DFT results

optB86b-vdW predicts that Ru3PtGa4 in R-3m has a density of states within about 0.2 eV of the Fermi energy of 0.317 states/eV per atom.
DFT (PBEsol) predicts that the Ca-La-Cu-Pb compound CaLaCu2Pb2 in P-3m1, No. 164 has a density of states within about 0.2 eV of the Fermi energy of 0.457 states/eV per atom.
DFT (r2SCAN) predicts that calcium iron nitride (Ca2FeN2) in C2/m, No. 12 (remark: not the ground state; doubtful: the average over energy may be far from the value at the Fermi level itself, and can even change the other way) has a density of states within about 0.2 eV of the Fermi energy of 0.202 states/eV per atom.
optPBE-vdW gives the Mn-Fe-Pt-Ni compound MnFePt2Ni4 in Pmm2, No. 25 a density of states within about 0.2 eV of the Fermi energy of 0.818 states/eV per atom, a degree of spin polarisation around E_F of -26.92 % and a maximum site-projected spin moment of 3.435 Bohr magnetons.
DFT (LDA) predicts that Ta3GeN in Cmcm, No. 63 has a density of states within about 0.2 eV of the Fermi energy of 0.444 states/eV per atom.
DFT (r2SCAN) gives W3Cu2Al4 in C2/m (on the lattice of Ti3Cu2Al4) a density of states within about 0.2 eV of the Fermi energy of 0.713 states/eV per atom.
r2SCAN+D3(BJ)-ATM gives the Sc-Cu-In compound Sc2CuIn3 in P3m1, No. 156 a density of states within about 0.2 eV of the Fermi energy of 0.219 states/eV per atom.
DFT (LDA) predicts that Hf2S3Te in P3m1 has a density of states within about 0.2 eV of the Fermi energy of 0.249 states/eV per atom.
DFT (PBEsol) predicts that the Ta-Nb-Au compound TaNbAu8 in P4/m, No. 83 has a density of states within about 0.2 eV of the Fermi energy of 0.830 states/eV per atom.
optB88-vdW gives RbGeO in I4/mmm, No. 139 (2 GPa) a density of states within about 0.2 eV of the Fermi energy of 0.192 states/eV per atom.
DFT (LDA) gives vanadium nickel germanide (VNiGe) in P-6m2, No. 187 (+1.5% shear, axes [0001] and [1-100]) a density of states within about 0.2 eV of the Fermi energy of 1.051 states/eV per atom and a mean magnitude of the group velocity on the Fermi surface of 1.837 10⁵ m/s.
DFT (PBEsol) gives Nd2MnReSn2 in P-4m2 (at 4.5 GPa) (remark: doubtful) a density of states within about 0.2 eV of the Fermi energy of 2.368 states/eV per atom, a degree of spin polarisation around E_F of 67.09 % and a maximum site-projected spin moment of 3.076 Bohr magnetons.
hybrid DFT (HSE06) gives zirconium iridium silicide (ZrIrSi) in P-62m, No. 189 a density of states within about 0.2 eV of the Fermi energy of 0.329 states/eV per atom.
AM05 predicts that gold germanide (Au4Ge) in I4/m, No. 87 has a density of states within about 0.2 eV of the Fermi energy of 0.332 states/eV per atom.
DFT (PBEsol) gives AmO2 in Fm-3m (remark: doubtful) a density of states within about 0.2 eV of the Fermi energy of 0.965 states/eV per atom, a mean magnitude of the group velocity on the Fermi surface of 1.906 10⁵ m/s and a degree of spin polarisation around E_F of 100 %.
MS0 gives the Nb-Pb compound Nb2Pb in I4/mmm, No. 139 a density of states within about 0.2 eV of the Fermi energy of 0.415 states/eV per atom and a mean magnitude of the group velocity on the Fermi surface of 4.659 10⁵ m/s.
DFT (r2SCAN) predicts that HfSn2 in Cmcm (+3% shear strain between [001] and [010]) has a density of states within about 0.2 eV of the Fermi energy of 0.339 states/eV per atom, a strain energy of 3.336 meV atom⁻¹ and a shear stress of 1.514 GPa.
hybrid DFT (HSE06) predicts that the U-Ru-Ga compound URuGa5 in P4/mmm, No. 123 (remark: not the ground state) has a density of states within about 0.2 eV of the Fermi energy of 0.374 states/eV per atom and a degree of spin polarisation around E_F of 10.06 %.
optB88-vdW predicts that lead vanadium oxide (Pb2VO4) in I4/mmm, No. 139 has a density of states within about 0.2 eV of the Fermi energy of 0.326 states/eV per atom, a degree of spin polarisation around E_F of 89.04 % and a maximum site-projected spin moment of 0.906 Bohr magnetons.
DFT (r2SCAN) predicts that Si5C3 in P-4m2, No. 115 (remark: doubtful: the k-mesh, or the interpolation on it, may be too coarse) has a density of states within about 0.2 eV of the Fermi energy of 0.204 states/eV per atom.
DFT (r2SCAN) predicts that PtCu in Pmmn has a density of states within about 0.2 eV of the Fermi energy of 0.488 states/eV per atom and a mean magnitude of the group velocity on the Fermi surface of 5.965 10⁵ m/s.
BEEF-vdW gives chromium selenide (Cr5Se4) in I4/m, No. 87 (remark: doubtful: the average over energy may be far from the value at the Fermi level itself, and can even change the other way) a density of states within about 0.2 eV of the Fermi energy of 0.565 states/eV per atom.
hybrid DFT (HSE06) gives the Cd-La-Pt compound Cd2LaPt in Cmcm, No. 63 a density of states within about 0.2 eV of the Fermi energy of 0.313 states/eV per atom.
DFT (r2SCAN) gives Hf6CN2 in P-31m (-1% biaxial strain in the (10-10) plane) a density of states within about 0.2 eV of the Fermi energy of 0.772 states/eV per atom, a strain energy of 4.061 meV atom⁻¹ and an average in-plane stress (tensile positive) of -4.200 GPa.